First-principles data

orthorhombic TaMo (Cmmm, #65) by DFT (r2SCAN) → small-sphere absorption in water over the 400–700 nm range 11 μm²/μm³, small-sphere absorption in water over the 700–1350 nm range 4.2 μm²/μm³
rhombohedral NiCo4VS8 (R3m, #160) by r2SCAN shifted to the HSE06 gap → long-wavelength refractive index 4.78, ε∞ 22.9, 589 nm refractive index 3.90, long-wavelength refractive-index anisotropy 0.162, Δn(589 nm) 0.975, optical absorption edge at 1 μm⁻¹ (direct transitions only) 0.73 eV